Simulation summary

Calculations on orthorhombic O4VW [Cmmm] with PBEsol yield a calculated Eg of 0.0 eV. With LDA, we obtain for orthorhombic MoNb [Cmmm] (+2.25% [010]/[100] shear strain) a lowest zone-centre optic mode frequency (negative when imaginary) of 196.8 1/cm. With PBE, we obtain for rhombohedral ordered ScIn0.5Ga0.5O3 [R3] (R3 ordered phase, 12% dissimilar pairs) an atomic volume of 12 Å^3/atom. With rVV10, we obtain for tetragonal CdSe2Sn [P4mm] an atomic volume of 29 Å^3/atom.